Simulation summary

- B2 AlPt(110) surface [Pm-3m], d<sub>slab</sub> = 4.3 Å: PBEsol surface energy 1.34 J/m^2
- SnTiO<sub>4</sub>(100) surface [I-4m2], d<sub>slab</sub> = 7.6 Å: LDA average nearest-neighbor distance ⟨d<sub>NN</sub>⟩ 1.903 angstrom, slab thickness between the outermost nuclei 6.476 angstrom, minimum interatomic distance 1.758 angstrom
- zinc-blende AlP [F-43m]: PBE V/N 20.9 Å³/atom
- Ga<sub>2</sub>MgGeN<sub>4</sub> [Pmm2], with +2% equibiaxial strain parallel to (001) in the ordered crystal's frame: PBEsol a 3.248 angstrom, lattice parameter b 6.614 angstrom, cell length c 4.399 angstrom